Calculated properties

At the vdW-DF3-opt2 level, Bi3CuO6(110) (P2/m, No. 10) (film 12.6 angstroms in thickness) shows an electron affinity χ of 5.01 eV.

At the rev-vdW-DF2 level, an atomically thin sheet of Sc2Se3 (P-3m1, No. 164) (layer count 1) shows an electron affinity χ of 5.06 eV.

According to DFT-HSE06, PdCsCl3(010) (Ibam, No. 72) (film 13.6 angstroms in thickness) has an electron affinity χ of 3.50 eV.

At the mBEEF level, the (100) surface of Sr2In2O5 (C2/m) (4.8 Å film) shows an electron affinity χ of 2.60 eV.

According to DFT (LDA), HgCsBrI2(001) (P21/m, No. 11) (film 8.2 angstroms in thickness) has an electron affinity χ of 3.75 eV.

At the DFT-r2SCAN level, Cd2BeSeTe2(100) (I-4m2, No. 119) (film 6.4 angstroms in thickness) shows an electron affinity χ of 3.73 eV.

At the DFT-r2SCAN level, CsBF4(001) (Pnma, No. 62) (film 11.5 angstroms in thickness) shows an electron affinity χ of 0.45 eV.

At the DFT-r2SCAN level, the (100) surface of GaB2P3 (Imm2) (8.4 Å film) shows an electron affinity χ of 4.78 eV.

At the DFT-r2SCAN level, ordered BaZnSi0.5Sn0.5(11-20) (P-6m2, No. 187) (film 4.5 angstroms in thickness) shows an electron affinity χ of 2.38 eV.

According to r2SCAN+rVV10, HfCu2Se2Te(110) (C2/m, No. 12) (film 11.5 angstroms in thickness) has an electron affinity χ of 4.42 eV.

According to DFT-PBEsol, scheelite VScO4(001) (film 5.3 angstroms in thickness) has an electron affinity χ of 4.87 eV.

At the r2SCAN+rVV10 level, SnPb2SSe2(11-20) (P-3m1, No. 164) (film 8.5 angstroms in thickness) shows an electron affinity χ of 3.44 eV.